Simulation summary

formula	case	method	remark	shortest hydrogen bond (O-H···N, from the surface's H to the acceptor) [Å]	largest change in C-C bond length on adsorption [Å]
tBuNH2 adsorbed on α-cristobalite SiO2(101) with 2.4 OSiMe3 and 2.4 OH per nm²	coverage 0.61 per nm², intact	r2SCAN+rVV10	distant slab atoms move, so it may depend on the cell's size; one of several forms of this termination	1.61	-0.013